First-principles data

We ran DFT-r2SCAN on Si (silicon) in C2/m (under uniaxial strain of -1% in the [100] direction) and found that its lowest optical phonon at the zone centre (negative if imaginary) is 98.45 cm⁻¹, its mean lattice thermal conductivity at 300 K is 64.24 W/(m K) and its mean lattice thermal conductivity at 300 K with a single isotope of each element is 66.87 W/(m K). As measured, unstrained Si (Fd-3m) has a thermal conductivity of 150 W/(m K) (bulk).
We ran DFT-HSE06 on Ga4BAs5 in I-4m2 (-2% uniaxial strain along [100]) and found that its lowest optical phonon at the zone centre (negative if imaginary) is 64.10 cm⁻¹.
We ran DFT-HSE06 on Sn1 Zn1 Zr2 in I4/mmm and found that its lowest optical phonon at the zone centre (negative if imaginary) is 132.3 cm⁻¹.
When Cd1 K2 S4 Sn1 in C2 (uniaxially strained by +1.6% along [010], zero transverse strain) is calculated with DFT-r2SCAN, the lowest optical phonon at the zone centre (negative if imaginary) is 60.80 cm⁻¹, the mean electronic relative permittivity is 4.161 and the long-wavelength refractive index (mean over directions) is 2.040.
When As4 Ba1 Pb4 Sr1 in P2/m is calculated with optB88-vdW, the lowest optical phonon at the zone centre (negative if imaginary) is 39.60 cm⁻¹.
When V2MoAu in P4/mmm is calculated with PET-OMAD-S (machine-learned potential), the lowest optical phonon at the zone centre (negative if imaginary) is 121.1 cm⁻¹.
We ran DFT-r2SCAN on Al2 Ta1 in P6$_{2}$22 (10 GPa) and found that its lowest optical phonon at the zone centre (negative if imaginary) is -78.18 cm⁻¹.
We ran DFT-r2SCAN on Al3 Hf2 Ni1 in R$\bar{3}$m and found that its lowest optical phonon at the zone centre (negative if imaginary) is 119.2 cm⁻¹.
We ran DFT-r2SCAN on Cu1 Ni1 Si2 Zr1 in I$\bar{4}$m2 (under uniaxial strain of +2.4% in the [100] direction) and found that its lowest optical phonon at the zone centre (negative if imaginary) is 152.2 cm⁻¹.
We ran DFT-r2SCAN on Mg3 S3 Se2 Zn2 in R3m (2 GPa) and found that its lowest optical phonon at the zone centre (negative if imaginary) is 33.71 cm⁻¹, its mean electronic relative permittivity is 4.690, its long-wavelength refractive index (mean over directions) is 2.166 and its birefringence (extraordinary less ordinary index) is -0.064.
When As3 Ga1 In4 P2 in Imm2 is calculated with DFT-r2SCAN, the lowest optical phonon at the zone centre (negative if imaginary) is 46.38 cm⁻¹.
When Ta8Al in I4/mmm (+1% biaxial strain in the (001) plane, other dimensions held) is calculated with PET-OMAD-S (machine-learned potential), the lowest optical phonon at the zone centre (negative if imaginary) is 50.59 cm⁻¹.
We ran DFT-PBEsol on Al1 Co2 La1 in R$\bar{3}$m (at the lattice parameters of LaPd$_{2}$Al) and found that its lowest optical phonon at the zone centre (negative if imaginary) is 71.15 cm⁻¹.
When At2 Cl1 in C2 is calculated with DFT (LDA), the lowest optical phonon at the zone centre (negative if imaginary) is 19.82 cm⁻¹.
We ran DFT-r2SCAN on GaAl3N4 in R3m and found that its lowest optical phonon at the zone centre (negative if imaginary) is 131.5 cm⁻¹, its mean electronic relative permittivity is 4.515, its long-wavelength refractive index (mean over directions) is 2.125 and its birefringence (extraordinary less ordinary index) is -0.003.
We ran DFT-r2SCAN on K3 Se1 Ta1 Te3 in R3m (uniaxially strained by +2.4% along [1$\bar{1}$00], zero transverse strain) and found that its lowest optical phonon at the zone centre (negative if imaginary) is 42.32 cm⁻¹.